DFT results

DFT-r2SCAN run on wurtzite GaN [P6₃mc], Ta_Ga, in the q = +2 charge state finished: distance from Ta to N (the 4 nearest N) = 1.95 Å, stretching force constant between Ta and N (the 4 nearest N) = 19.0 eV/Å²
DFT-HSE06 run on 2H-AlN, Ta_Al, neutral charge state, spin magnetic moment 2 μB finished: distance from Ta to N (the 3 nearest N) = 2.03 Å, stretching force constant between Ta and N (the 3 nearest N) = 15.6 eV/Å², distance from Ta to N (the 4th nearest N) = 2.22 Å, stretching force constant between Ta and N (the 4th nearest N) = 7.1 eV/Å²
DFT-r2SCAN run on BN [F-43m], Ta on B's site, charge +2 finished: distance from Ta to N (the 4 nearest N) = 1.86 Å, stretching force constant between Ta and N (the 4 nearest N) = 34.3 eV/Å²